Q: What does HSE06 on r2SCAN geometries give for an extra In atom in hydrogenated amorphous silicon carbide (SiC:H) with 42% H (charge 0, mean over cells) (remark: not checked against measurements; the glass is a bond-switching model)?
A: The barrier for 10 Å migration out of its deepest site is 1.92 eV.

Task: estimate the ωB97X-D3(BJ) result for the insertion reaction SiBr$_{4}$ + SiCl$_{2}$ → SiBr$_{3}$SiBrCl$_{2}$ in the gas phase.
Answer: Hirshfeld charge on the less positive Si at the reaction site in the product 0.18 e and Hirshfeld charge on the more positive Si at the reaction site in the product 0.22 e